Simulation summary

Within r²SCAN, a nanosheet of NiPdTaTe<sub>3</sub> (space group P2<sub>1</sub>/m) (layer count 2) is found to have a density of states within about 0.2 eV of the Fermi level of 0.342 states/eV per atom.
The (100) surface of AsPt<sub>3</sub>Y (space group I4mm) (film thickness 10.0 Å) was studied in r2SCAN+SOC, where its density of states within about 0.2 eV of the Fermi level equals 0.586 states/eV per atom.
Within N12, the (001) surface of Al<sub>2</sub>O<sub>5</sub>V (space group Cmcm) (film thickness 4.8 Å) is found to have a density of states within about 0.2 eV of the Fermi level of 0.519 states/eV per atom, a spin polarisation near the Fermi level of 100 % and a largest spin moment on one atom of 0.893 μB.
Al<sub>3</sub>MoTi<sub>2</sub> (space group Cmmm) was studied in GGA-PBEsol, where its density of states within about 0.2 eV of the Fermi level equals 0.682 states/eV per atom, its shear modulus (Hill average) equals 73.28 GPa, its Young's modulus (Hill average) equals 187.1 GPa, its Poisson's ratio (Hill average) equals 0.277, its longitudinal speed of sound in a polycrystal equals 6.950 km/s and its transverse speed of sound in a polycrystal equals 3.862 km/s.